{"compound": "orthorhombic Sc3GaO", "space_group": "Cmcm", "system": "(110) face, slab thickness = 12.7 Å", "method": "r2SCAN+D3(BJ)-ATM", "work function [eV]": 3.09}
{"compound": "tetragonal CoAu2Zn5", "space_group": "I4/mmm", "system": "(100) face, slab thickness = 3.9 Å", "method": "DFT-PBEsol", "work function [eV]": 4.56}
{"compound": "V4W3Mn", "space_group": "P4/mmm", "system": "(110) surface, 10.6 Å film", "method": "SCAN+rVV10", "work function [eV]": 4.91}
{"compound": "orthorhombic SnSi4C2Ge3", "space_group": "Imm2", "system": "(100) face, slab thickness = 5.2 Å", "method": "DFT-PBEsol", "work function [eV]": 4.58}
{"compound": "tetragonal MgScHf", "space_group": "P4/nmm", "system": "(100) face, slab thickness = 6.3 Å", "method": "BEEF-vdW", "work function [eV]": 3.59}
{"compound": "trigonal Hf2ZrC2N", "space_group": "P-3m1", "system": "(11-20) face, slab thickness = 9.8 Å", "method": "DFT-HSE06", "work function [eV]": 3.18}
{"compound": "trigonal Zr3VIn2C2", "space_group": "P3m1", "system": "(11-20) face, slab thickness = 4.9 Å", "method": "DFT (LDA)", "work function [eV]": 3.81}
{"compound": "ZrGa2Al3", "system": "(001) film, about 12 Å thick (on the ordered crystal's own axes), with In for the outermost Al", "method": "HISS", "remark": "doubtful", "work function [eV]": 4.00}